Calculated properties

DFT (PBEsol) predicts that fcc Cu Σ11 (332)[1-10] symmetric tilt grain boundary containing Ta solute (one solute per 1.20 nm² of boundary area) (remark: the same calculation in r2SCAN missed its lab check) has a solute segregation energy to the lowest-energy site from a substitutional site in bulk Cu (negative if bound) of -0.45 eV.

TASK gives C on Si's site near the interface of nitrided SiO2 on the polar faces of 4H-SiC (3.9 Å into the 4H-SiC from interface 2, the C face, (000-1), of 4H-SiC against nitrided SiO2, at a site bonded to 4 C) (remark: one site in one model; the same calculation in HSE06 missed its lab check) a U_eff (q = 0) of 3.73 eV and a U_eff (q = -1) of -0.57 eV.

r2SCAN on HSE06 geometries predicts that Al on Ge's site next to N on O's site in α-quartz GeO2 [P3121] (charge 0, spin 1, about C1 symmetry, nucleus: O with 2 Ge at 1.73 to 1.74 Å, 2.68 Å from the atom with the most spin) has an eQV_zz/h at the ¹⁷O nucleus of -7.19 MHz and a Voronoi spin population of the atom of 0.032 electrons.

PBEsol on HSE06 geometries gives a substitutional Zr impurity at the Si site complexed with a substitutional S impurity at the O site (ZrSi–SO) in alpha-quartz SiO2 (charge +1, spin 1/2, about C1 symmetry, nucleus: S with 1 Si at 2.13 Å and 1 Zr at 2.75 Å, part of the defect and with the most spin) (remark: the isotropic part lacks core polarization) an isotropic hyperfine parameter a for ³³S of 17.0 MHz and a b(³³S) [A∥ = a + 2b] of 78.2 MHz.

rev-vdW-DF2 predicts that the transition state for hydrogen diffusion into ferromagnetic nickel(111) (14.7 atoms of H per nm² adsorbed (7 per cell), weakest-bound atom between its most favourable site at most 2.15 Å below the surface and its most favourable site 2.15–4.3 Å below, the others remaining on the surface) has a maximum displacement d_max of any host atom in response to all H in the supercell of 0.13 Å and a host-lattice strain energy per cell due to all H atoms of 0.33 eV.

DFT (r2SCAN) gives an O atom (bonded to 1 Ga and 2 Zn; to 1 In, 1 Ga and 2 Zn without the defect; 3.04 Å from the defect) at an O vacancy holding one H (charge -1; as H on metal; the missing O was bonded to 1 In, 1 Ga and 2 Zn; nearest metals Zn at 1.9 Å, Zn at 2.0 Å, Ga at 2.0 Å, In at 2.2 Å and Zn at 2.8 Å) in amorphous In-Ga-Zn-O (In:Ga:Zn = 1:3:6) (remark: not checked against measurements; a learned potential made the glass; it may ionize in a larger cell; metals trap two of the electrons, and in HSE06 such forms are almost never as stable as charge +1; without the cell's charged background, about 0.2 eV higher per unit of positive charge; with the core hole its sign may differ) an initial-state chemical shift of the O 1s binding energy from its mean in the defect-free film of -0.26 eV and an initial-state contribution to the O 1s binding energy shift, referenced to the same atom with no defect present of -0.10 eV.

PW6B95-D3(BJ)//ωB97X-D3(BJ) gives an intermediate of the gas-phase ligand exchange Ni(acac)2 + Al(CH3)2Cl → Ni(acac)Cl + Al(acac)(CH3)2 (triplet, with both the old and the new bonds; acac: acetylacetonate) (remark: not checked against measurements; a ground state's spin is unsure) an enthalpy at 298 K with respect to the infinitely separated reactants of -149.0 kJ/mol.

r2SCAN+rVV10 predicts that an unsupported 5-cation-layer Hf0.5Zr0.5O2 (111) slab cleaved from the monoclinic P21/c phase (alternately stacked Hf and Zr planes, 1 × (3 O removed, 2 N put in their place) per side per 49 Å² cell) (remark: not checked against measurements) has an in-plane surface stress τ in the direction of the 7.29 Å cell vector (positive in tension) of 5.85 N/m, a tension-positive surface stress at right angles to the cell's 7.29 Å side of 1.35 N/m and a shear surface stress along the 7.29 Å cell edge (absolute value) of 0.26 N/m.